Computed values

bare α-Al2O3(0001), C atom (in C2H5Al; bonded to 2 H, C and Al) of reacted AlEt3 (split into C2H5Al (on O) and 2 × C2H5 (on Al)), coverage 0.73 per nm² / HSE06 ΔSCF on r2SCAN+rVV10 geometries (remark: its lab check passed, but had no case like this; other products may be lower) / core-level C 1s binding energy (from the vacuum level of the adsorbate-free surface, calibrated to one measured line) 288.13 eV
formation of [Ti(PO4)(OH)3(H2O)]²⁻ from [TiO(OH)4]²⁻ and H3PO4 in aqueous solution with release of H2O, ligand, in any protonation state: phosphate / PBE0-D3(BJ)/SMD//B3LYP-D4 with no outer waters (remark: not checked against measurements, and ωB97M-V/SMD's mean absolute error on binding constants is 8.1 log units) / log10 of the equilibrium constant at 25 °C 22.4
N2(ads) → 2 N(ads) on mixed-terminated (Al/Ir) IrAl(110) / harmonic transition-state theory on RPBE//rev-vdW-DF2 (remark: a much lower path may exist) / log10 of the forward rate constant in s⁻¹ (200 °C) -23.0 / log10 of the forward rate constant in s⁻¹ (300 °C) -16.9 / log10 of the forward rate constant in s⁻¹ (400 °C) -12.6 / log10 of the backward rate constant in s⁻¹ (300 °C, per site at unit coverages) -4.0 / log10 of the reaction probability per collision from the gas (300 °C) -31.1
TiSi (#62), Ge incorporated on the Ti sublattice / RPBE (remark: not checked against measurements) / formation energy relative to that of Ge's most stable site (extreme Ti-rich limit, where a native defect costs no energy) 6.10 eV / formation energy relative to that of Ge's most stable site (extreme Si-rich limit, where a native defect costs no energy) 0.00 eV / formation energy relative to that of Ge's most stable site (chemical potentials midway between their two extremes) 2.90 eV
BaGa4 (I4/mmm), r2SCAN structure / r2SCAN+SOC + Boltzmann transport with a constant mean free path (remark: not checked against measurements) / transverse orbital magnetoresistance Δρ/ρ (averaged over three axes, with field times mean free path at 100 T nm) 4.6 % / transverse orbital magnetoresistance Δρ/ρ (averaged over three axes, with field times mean free path at 1000 T nm) 73 % / longitudinal orbital magnetoresistance Δρ/ρ (averaged over three axes, with field times mean free path at 100 T nm) 2.7 % / longitudinal orbital magnetoresistance Δρ/ρ (averaged over three axes, with field times mean free path at 1000 T nm) 30 %
zb-AlN:Sc with Sc on 33.3% of cation sites, cell and ions relaxed to zero stress, single Al32Sc16N48 SQS cell / r2SCAN+rVV10 / effective coordination number of Al 4.0 / mean bond length of Al 1.910 Å / effective coordination number of Sc 4.0 / mean bond length of Sc 2.073 Å / effective coordination number of N 3.8 / mean bond length of N 1.949 Å
clean Si(001)-(2×1) with one Sn atom in the nearest equivalent top-layer site not bonded to the reaction site, reaction AsH3(g) → AsH2* + H* (dissociative adsorption) at the two atoms of one dimer (bare Si and bare Si), surface cell area 2.36 nm² / r2SCAN+rVV10 (remark: the adsorbed state is at another site) / zero-point correction to the activation barrier (from the adsorbed state) -0.08 eV / zero-point correction to the adsorption energy before reaction 0.07 eV
a-HfO2 (6.7 OH/nm²), Cl atom (bonded to Hf of the surface; accepting an H bond from O) of reacted SOCl2 (split into ClO2S (with O from the slab, on Hf) and Cl (on Hf)), adsorbed at an areal density of 0.84/nm² / HSE06 ΔSCF on r2SCAN+rVV10 geometries (remark: not checked against measurements; one small patch, and a learned potential made the glass; other products may be lower) / core-level Cl 2p3/2 binding-energy shift (relative to Cl bonded to S in gaseous SOCl2) -4.50 eV
Sn-for-S substitution in a freestanding 2H-phase WS2 monolayer / r2SCAN+rVV10+SOC (remark: such values missed their lab check) / transition level above valence band (+1/0) -0.03 eV / transition level below conduction band (+1/0) 1.74 eV / transition level relative to the vacuum level (+1/0) -5.76 eV / transition level above valence band (0/-1) 1.16 eV / transition level below conduction band (0/-1) 0.55 eV / transition level relative to the vacuum level (0/-1) -4.56 eV
In-Ga-Zn oxide (amorphous, 10:1:1 metal atomic ratio), Ga atom (neighbours O at 1.83, 1.84, 1.85 and 1.88 Å; nearest metal In at 3.20 Å), quenched, defect-free, sample ID 4 / HSE06 ΔSCF on r2SCAN geometries (remark: not checked against measurements; a learned potential made the glass) / core-level Ga 2p binding-energy shift (relative to its element's mean in the defect-free film) 0.33 eV
α-cristobalite SiO2(101) with 4.9 single silanols per nm², reaction O-H* + Ta(NMe2)5 → O-Ta(NMe2)4* + HNMe2 (first ligand exchange), 1.63 nm² cell / HSE06-D3(BJ)//r2SCAN+rVV10 (remark: not checked against measurements) / adsorption energy before reaction (negative if bound) -0.96 eV / reaction energy (from the separated reactants to the separated products) -1.27 eV / reaction energy (from the separated reactants to the separated products, at the best site found) -1.66 eV / reaction energy (from the separated reactants to the adsorbed products, before desorption) -1.87 eV / desorption energy of the gaseous product 0.60 eV
gas-phase reaction [Ga(NMe2)3]2 → 2 Ga(NMe2)3 / r2SCAN-D4//PBE0-D3(BJ) (remark: not checked against measurements) / dissociation enthalpy at 298 K 155.4 kJ/mol
orthorhombic Hf0.5Zr0.5O2 between W(001) electrodes with 6.0 more O per nm², W atom (bonded to 2 O at 2.00 to 2.29 Å and 7 W at 2.65 to 3.10 Å; in the electrode's outer plane that the polarization points towards) in a stack / r2SCAN ΔSCF (remark: atoms' shifts narrowly missed their lab check; one small model of the interface; the stack has a lower, rebuilt form) / core-level W 4f7/2 binding energy (from the Fermi level, calibrated to one measured line) 31.10 eV / core-level W 4f binding-energy shift (relative to the mean line inside the electrode) 0.12 eV
a-Si3N4 slab terminated by NH2 (4.3 nm⁻²) and NH (4.3 nm⁻²), MoO2Cl2 adsorbed on a full inhibitor layer of benzoic acid (bound by PhCOOH + NH2* → C7H5O2* + NH3; 4.3 per nm²), less one molecule per cell,, 1.16 nm² surface unit cell / transition-state theory on HSE06-D3(BJ)//r2SCAN+rVV10 (remark: not checked against measurements; one patch of a glass that a learned potential made; the slab has a lower form; with estimated vibrations) / Arrhenius activation energy of molecular desorption (400 °C) 0.61 eV / log10 of the rate constant of molecular desorption in s⁻¹ (250 °C) 10.5 / log10 of the rate constant of molecular desorption in s⁻¹ (400 °C) 11.9 / log10 of the rate constant of molecular desorption in s⁻¹ (550 °C) 12.7
shorted MIM capacitor with a wurtzite Al0.67Sc0.33N(0001) dielectric and Pt(111) electrodes, 8 cation planes thick, ordered alloy with zigzag chains of the rarer cation, fcc Pt strained to fit the film, abrupt single-domain model, with 1/3 N removed for each outermost cation at its top interface, polarized away from the top interface, planes counted from the interface that the polarization points away from / r2SCAN+rVV10 (remark: not checked against measurements) / mean cation Bader charge in cation plane 1 2.16 e / mean cation Bader charge in cation plane 2 2.23 e / mean cation Bader charge in cation plane 3 2.23 e / mean cation Bader charge in cation plane 4 2.22 e / mean cation Bader charge in cation plane 5 2.23 e / mean cation Bader charge in cation plane 6 2.23 e
Sb-doped β-Ga2O3 (C2/m, 1.67% of Ga sites substituted, 6.3×10²⁰ cm⁻³), periodically repeated neutral dopants, site with 6 O neighbors and point symmetry m, r2SCAN lattice constants of the pristine host, no SOC / TASK on r2SCAN geometries (remark: not checked against measurements; another form is close in energy, and other methods may prefer it) / calculated mean energy of the Sb s level in the gap (above the valence band edge) 2.60 eV / calculated bottom of the Sb s level in the gap (above the valence band edge) 2.53 eV / calculated top of the Sb s level in the gap (above the valence band edge) 2.61 eV / filling of the Sb s level in the gap 100 % / share on Sb of the Sb s level in the gap 36 %
4H-SiC, H-O pair (H_{i}–O_{i}), 4H polytype, charge 0, spin 1/2, about C1 symmetry, nucleus: C with 4 Si at 1.87 to 1.90 Å, 4.57 Å from the atom with the most spin / r2SCAN on HSE06 geometries (remark: this charge is never the stable one) / net spin on the atom (in its Voronoi cell) 0.014 electrons
non-crystalline InGaZnO4 formed by cooling at 3 kelvin per picosecond, O atom (neighbours Ga at 1.87 Å (which has 4 O), Zn at 2.00 Å (4 O), Zn at 2.13 Å (4 O), In at 2.22 Å (6 O); 2.42 Å from the defect) at interstitial H (charge -1; as H on metal; nearest metals Zn at 1.7 Å, Zn at 1.9 Å, In at 2.2 Å, Ga at 2.7 Å and Ga at 3.1 Å) / LAK ΔSCF on r2SCAN geometries (remark: not checked against measurements; a learned potential made the glass; usually not the lowest form at this charge; includes a lasting rearrangement of the glass; without the cell's charged background, about 0.2 eV higher per unit of positive charge) / core-level O 1s binding-energy shift (relative to its element's mean in the defect-free film) -0.05 eV
bare TiN(100) versus amorphous Si3N4 with 4.3 NH2 and 4.3 NH per nm², initial uptake of RuO4 after the inhibitor trichloro(propyl)silane (100 Pa; a layer with a one-molecule gap in each cell wherever it stays), precursor at 10 Pa / transition-state theory on optB88-vdW//r2SCAN+rVV10 (no better than guessing on published processes) (remark: r2SCAN+rVV10 missed its lab check on sticking probabilities; first steps on ideal surfaces, not a film's selectivity; one patch of a glass that a learned potential made; the slab has a lower form; this approach missed its lab check on selectivity; uptake on Si3N4 is rough; uptake on TiN(100) may be too high) / log10 of the uptake rate on TiN(100) over that on Si3N4 (150 °C) 9.7 / log10 of the uptake rate on TiN(100) over that on Si3N4 (250 °C) 9.5
gaseous ZnMe(CH2SiMe3) / PBE0-D3(BJ) / Zn-C distance (centre to ligand) 1.926 Å / intrinsic atomic orbital charge on the central Zn 1.18 e / Bader charge on the central Zn 0.82 e
Cl/Mo(100) (bcc) with one Cl adatom per cell, surface area per cell: 159 Å² / LAK + Boltzmann transport (remark: the same calculation in r2SCAN missed its lab check; the bare face reconstructs in this cell) / diffuseness 1 - p of electron scattering (share of drift momentum lost, 0 if specular) 0.681 / added resistivity times thickness per surface of a thick film 9.15 μΩ cm nm / diffuse-scattering cross-section per defect 7.6 Å² / rise in resistivity times thickness over the clean surface's, scaled to one defect per nm² 1.03 μΩ cm nm
gas-phase ion-pair formation e⁻ + MoCpBr2 → MoCpBr⁺ + Br⁻ + e⁻ / B2GP-PLYP-D3(BJ)//ωB97X-D3(BJ) (remark: not checked against measurements) / thermochemical threshold energy at 0 K 6.60 eV
NbSi2 (P6222), free-standing 0.44 nm thick (0001) film, 2 atomic layers / PBEsol on rescaled r2SCAN geometries / density of states at the Fermi level 0.560 states/(eV atom)
zinc-blende GeSi (#216), C incorporated on the Ge sublattice, ordered approximant, 1×10²⁶ neutral defects/m³ / HSE06 (partly with r2SCAN force constants) + T-matrix and Boltzmann transport (remark: the same calculation in r2SCAN missed its lab check; the real, disordered material conducts heat much less well) / mean phonon-defect scattering rate from the force-constant change alone (0.5 THz) 0.0015 ns⁻¹ / mean phonon-defect scattering rate from the force-constant change alone (1 THz) 0.028 ns⁻¹ / mean phonon-defect scattering rate from the force-constant change alone (1.5 THz) 0.21 ns⁻¹ / mean phonon-defect scattering rate from the force-constant change alone (2 THz) 1.2 ns⁻¹ / mean phonon-defect scattering rate from the force-constant change alone (3 THz) 22 ns⁻¹ / mean phonon-defect scattering rate from the force-constant change alone (4 THz) 74 ns⁻¹